Calculated properties

Within HSE06+D3(BJ), NbTeSe4 in C2/c is found to have a DOS within ~0.4 eV of E_F of 0.348 states/eV per atom.

Within HSE, LaRuSi in P4/nmm is found to have a DOS within ~0.4 eV of E_F of 0.549 states/eV per atom and a maximum zone-centre phonon frequency ω_max of the modelled cell of 362.2 cm⁻¹.

Ta2W2Ru in Fmmm was studied in r²SCAN, where its DOS within ~0.4 eV of E_F equals 0.665 states/eV per atom.

HfTaSi in P4/nmm was studied in r²SCAN-L, where its DOS within ~0.4 eV of E_F equals 0.419 states/eV per atom.

Within optB86b-vdW, Ge3P4 in Fd-3m is found to have a DOS within ~0.4 eV of E_F of 0.489 states/eV per atom.

V3NbY4Si4 in I-42m was studied in AM05, where its DOS within ~0.4 eV of E_F equals 0.922 states/eV per atom and its largest atomic spin magnetic moment equals 0.000 μB.

Within PBEsol+SOC, Mo2TaC3 in P-6m2 is found to have a DOS within ~0.4 eV of E_F of 0.396 states/eV per atom.

Within GGA-PBEsol, α-tin in Fd-3m is found to have a DOS within ~0.4 eV of E_F of 0.090 states/eV per atom and a maximum zone-centre phonon frequency ω_max of the modelled cell of 182.4 cm⁻¹.

TiB (titanium monoboride) in P21/m was studied in optB86b-vdW, where its DOS within ~0.4 eV of E_F equals 0.588 states/eV per atom.

Within GGA-PBEsol, Nb3TaAsP3 in Cm is found to have a DOS within ~0.4 eV of E_F of 0.239 states/eV per atom, a Hill shear modulus of 113.4 GPa, a VRH Young's modulus of 286.1 GPa, a maximum zone-centre phonon frequency ω_max of the modelled cell of 404.2 cm⁻¹, a ΔH_mix relative to Nb4AsP3 (Cm) and Ta4AsP3 (Cm) of -0.127 meV/atom and a ν_H of 0.261.

Within GGA-PBEsol, Ta3W2Cu in P4/mmm is found to have a DOS within ~0.4 eV of E_F of 0.817 states/eV per atom.

La2Zn2Al4SiGe in Amm2 was studied in HSE, where its DOS within ~0.4 eV of E_F equals 0.393 states/eV per atom and its maximum zone-centre phonon frequency ω_max of the modelled cell equals 326.6 cm⁻¹.

Within GGA-PBEsol, Pt3Pd3Co2 in Fmmm is found to have a DOS within ~0.4 eV of E_F of 1.384 states/eV per atom, a spin polarisation near the Fermi level of -49.50 %, a Hill shear modulus of 94.03 GPa, a VRH Young's modulus of 248.9 GPa, a maximum zone-centre phonon frequency ω_max of the modelled cell of 258.4 cm⁻¹ and a largest atomic spin magnetic moment of 1.998 μB.

Al8YCa3 in P3m1 was studied in AM05, where its DOS within ~0.4 eV of E_F equals 0.526 states/eV per atom.

W2VN3 in P-62c was studied in r²SCAN, where its DOS within ~0.4 eV of E_F equals 0.523 states/eV per atom, its Hill shear modulus equals 236.3 GPa, its VRH Young's modulus equals 589.6 GPa, its maximum zone-centre phonon frequency ω_max of the modelled cell equals 641.9 cm⁻¹, its ν_H equals 0.248 and its longitudinal sound speed in the polycrystalline material equals 7.321 km/s.

Within LDA, W3V in I4/mmm is found to have a DOS within ~0.4 eV of E_F of 0.460 states/eV per atom.

IrZn2Ti in P4/mmm was studied in GGA-PBEsol, where its DOS within ~0.4 eV of E_F equals 0.589 states/eV per atom and its maximum zone-centre phonon frequency ω_max of the modelled cell equals 302.5 cm⁻¹.

Nb2Ru3 in I4/mmm was studied in r²SCAN+D3(BJ)-ATM, where its DOS within ~0.4 eV of E_F equals 0.652 states/eV per atom.

Within r²SCAN+SOC, Al4W2Nb5Ti in I4mm (sheared by +3.6% between the [110] and [001] axes) is found to have a DOS within ~0.4 eV of E_F of 0.667 states/eV per atom, a ΔE vs. the undeformed cell of 4.649 meV/atom and a shear stress τ of 2.528 GPa.

Bi3Pb4Au4Sb in P-43m was studied in r²SCAN (remark: doubtful), where its DOS within ~0.4 eV of E_F equals 0.334 states/eV per atom.

Within optB88-vdW, Bi2Au6In3Sb in P1 is found to have a DOS within ~0.4 eV of E_F of 0.380 states/eV per atom.

Cd2GeSn3Se6 in C2/m was studied in r²SCAN, where its DOS within ~0.4 eV of E_F equals 0.142 states/eV per atom and its maximum zone-centre phonon frequency ω_max of the modelled cell equals 148.7 cm⁻¹.

Within GGA-PBEsol, PNbO4 in I41/a is found to have a DOS within ~0.4 eV of E_F of 0.464 states/eV per atom.

Within LDA, V4MoNb in I-4m2 is found to have a DOS within ~0.4 eV of E_F of 0.907 states/eV per atom.